Task: estimate the r2SCAN result for Pd3Ba4Si in Pmm2.
Answer: mean interband ε2 from 800 to 2500 nm 17

Task: estimate the r2SCAN result for La2HfZrPt2 in Ibam.
Answer: mean interband ε2 from 800 to 2500 nm 18

Q: What does r2SCAN give for Al3Au2CuHf3 in P-62m?
A: The mean interband ε2 from 800 to 2500 nm is 40.

Q: What does r2SCAN give for Zn6Pd6Y in Immm?
A: The mean interband ε2 from 800 to 2500 nm is 42.